First-principles data

monoclinic CsAsO3 (space group P21/c, no. 14) / HSE06 hybrid DFT / theoretical bandgap energy 5.54 eV
Nd2ThS5 (space group Pnma) / r2SCAN meta-GGA (remark: 4f levels left out) / theoretical bandgap energy 1.76 eV